{"formula": "(111) surface of iridium with 25% of its fcc hollows occupied by oxygen in a 2×2 superstructure", "case": "surface Ir atom (bonded to 9 Ir, and to I of the adsorbate; 1.2 Å below the adsorbate-free surface's top heavy atom; one of 2 alike) beside reacted SiH2I2 (split into HISi (on Ir and O), OH (with O from the slab, with no bond to the surface) and I (on Ir)), θ = 0.98 nm⁻²", "xc": "r2SCAN on r2SCAN+rVV10 geometries", "remark": "other products may be lower", "ground-state Bader charge of Ir [e]": -0.06, "QTAIM charge of Ir in the presence of the core hole, including the hole's charge [e]": -0.21, "range of initial-state Ir 4f7/2 core-level shifts among like atoms (max − min) [eV]": 0.06}